First-principles data

- adsorbate-free monoclinic HfO2(001) surface after reconstruction, recoil ejection of Hf from the surface, kick 50° from the outward normal at a random open azimuth to the Hf atom with 5 Hf-O bonds to the surface, 0.92 Å below the highest atom, 1.06 nm² cell at 0 K: r2SCAN molecular dynamics (remark: not checked against measurements; may be off, as the trajectory didn't conserve energy well) outward translational energy of desorbed HfO2 (estimated, 41.04 eV recoil) 0.13 eV